Formula & Space group & Case & Theory & Result \\
\hline
In$_4$NiLa & No. 63 & neutral missing Ni atom (VNi), at the Ni-rich extreme & r2SCAN & defect formation energy (no ionic relaxation) 0.87 eV; Δμ$_{tot}$ 0.0 μB \\
BiLaO$_4$ & No. 15 & neutral missing O atom (VO), 8f (0.16, 0.29, 0.66), under oxygen-rich growth conditions & r2SCAN & defect formation energy (no ionic relaxation) 2.28 eV; Δμ$_{tot}$ 0.0 μB \\
In$_3$AgP$_2$Se$_2$ & No. 115 & neutral missing Ag atom (VAg), at the Ag-rich extreme & r²SCAN+rVV10 & defect formation energy (no ionic relaxation) 0.92 eV \\
Nb$_3$B$_3$C & No. 63 & neutral missing Nb atom (VNb), Wyckoff position 4c at (0, 0.05, 0.25), Nb-rich limit & r2SCAN & defect formation energy (no ionic relaxation) 3.55 eV; Δμ$_{tot}$ 0.0 μB \\